Calculated properties

Fe₂Co₂Ge (0001) surface in #166, 4.1 Å film
functional: MACE-MPA-0 (machine-learned potential)
surface energy σ: 2.38 J m⁻²

CrCo₄ (001) surface in #87, 3.4 Å film
functional: PET-OMat-S (machine-learned potential)
surface energy σ: 2.72 J m⁻²

SrCa₃Rh (001) surface in #2, 7.0 Å film
functional: DFT-PBEsol
surface energy σ: 0.54 J m⁻²

Zr₃Pt₃ZnAl₂ (010) surface in #38, 12.2 Å film
functional: HSEsol+SOC
remark: doubtful: it includes the strain energy of another functional's geometry
surface energy σ: 2.37 J m⁻²

Mg3ZnIn in C2/m, (001) surface, 9.3 Å film
functional: DFT-r2SCAN
surface energy σ: 0.58 J m⁻²

Ir₂AuZn₃ (110) surface in #123, 8.7 Å film
functional: HISS
remark: doubtful: it includes the strain energy of another functional's geometry
surface energy σ: 1.75 J m⁻²

Ca₂ZnO₃ (110) surface in #36, 11.2 Å film
functional: r2SCAN+D3(BJ)
remark: doubtful: the cells may differ in a second way, such as a distortion that only some of them made, so their differences needn't come from the stated change
surface energy σ: 1.54 J m⁻²

YNiAl4Ge2 in R-3m, (11-20) surface, 4.1 Å film
functional: DFT-HSE06
remark: doubtful: it includes the strain energy of another functional's geometry
surface energy σ: 1.26 J m⁻²

Cd₂HgTe₃ (100) surface in #44, 9.2 Å film
functional: DFT-PBEsol
surface energy σ: 0.23 J m⁻²

Rh₈Cu (100) surface in #139, 8.0 Å film
functional: DFT-PBEsol
surface energy σ: 2.76 J m⁻²

GdCuO₂ (112̄0) surface in #166, 7.2 Å film
functional: DFT-r2SCAN
surface energy σ: 0.99 J m⁻²

HfNbTi₃C₅ (110) surface in #107, 8.8 Å film
functional: SevenNet-0 (machine-learned potential)
surface energy σ: 1.71 J m⁻²

Ta₂Al (001) surface in #141, 19.4 Å film
functional: EAM (force field)
surface energy σ: 1.11 J m⁻²

ScAu₄ (001) surface in #87, 8.1 Å film
functional: WC
remark: doubtful: it includes the strain energy of another functional's geometry
surface energy σ: 1.56 J m⁻²

CsPdCl₃ (110) surface in #72, 8.3 Å film
functional: PET-OMAD-S (machine-learned potential)
surface energy σ: 0.15 J m⁻²

Fr₃As (0001) surface in #194, 22.7 Å film
functional: HISS
remark: doubtful: it includes the strain energy of another functional's geometry
surface energy σ: 0.14 J m⁻²

KAs in P212121, (001) surface, 11.5 Å film
functional: DFT-HSE06
surface energy σ: 0.19 J m⁻²

VW₂ (001) surface in #139, 4.6 Å film
functional: DFT-r2SCAN
surface energy σ: 4.31 J m⁻²

NaICl2 in P63/mmc, (11-20) surface, 10.9 Å film
functional: DFT-r2SCAN
surface energy σ: 0.12 J m⁻²

ordered CaCuAs₀.₅Sb₀.₅ (112̄0) surface in #187, 6.4 Å film
functional: r2SCAN+rVV10
surface energy σ: 1.18 J m⁻²

Cu2InSn in Pmmn, (001) surface, 14.3 Å film
functional: HSE12s
remark: doubtful: it includes the strain energy of another functional's geometry
surface energy σ: 0.81 J m⁻²

AuSbS₂ (001) surface in #2, 11.9 Å film
functional: DFT-PBEsol
surface energy σ: 0.22 J m⁻²

LuPb2 in I4/mmm, (100) surface, 7.7 Å film
functional: HISS
remark: doubtful: it includes the strain energy of another functional's geometry
surface energy σ: 0.81 J m⁻²

Ag₂SiTe₃ (010) surface in #44, 12.9 Å film
functional: DFT-r2SCAN
surface energy σ: 0.19 J m⁻²

Mn₃Ni₂ (001) surface in #123, 7.6 Å film
functional: PET-OMat-S (machine-learned potential)
surface energy σ: 2.28 J m⁻²

PtBiSe in P213, (001) surface, 12.9 Å film
functional: MS-PBEl
remark: doubtful: it includes the strain energy of another functional's geometry
surface energy σ: 0.41 J m⁻²

TaRuAu (110) surface in #107, 7.0 Å film
functional: HSEsol
remark: doubtful: it includes the strain energy of another functional's geometry
surface energy σ: 2.37 J m⁻²

Cr₂NbMoN₄ (112̄0) surface in #156, 4.2 Å film
functional: DFT-r2SCAN
surface energy σ: 2.58 J m⁻²

Ba2Sr8Mg in C2/m, (110) surface, 18.2 Å film
functional: HSEsol
remark: doubtful: it includes the strain energy of another functional's geometry
surface energy σ: 0.40 J m⁻²

MgPb4S4Se in Imm2, (100) surface, 4.1 Å film
functional: DFT-HSE06
remark: doubtful: it includes the strain energy of another functional's geometry
surface energy σ: 0.21 J m⁻²

Co₃Ag₂Cu₂ (100) surface in #107, 5.3 Å film
functional: DFT-PBEsol
surface energy σ: 1.71 J m⁻²

Rh₂Si (100) surface in #62, 10.7 Å film
functional: SCAN+rVV10
remark: doubtful: it includes the strain energy of another functional's geometry
surface energy σ: 2.75 J m⁻²